Calculated properties

| Compound | Symmetry | Theory | Remark | Energy of mixing from CsH2PO4 and RbH2PO4 in the P21/m structure [meV/atom] |
|---|---|---|---|---|
| CsRbH4P2O8 | Pm | revPBE | doubtful: it includes the strain energy of another functional's geometry | 1.511 |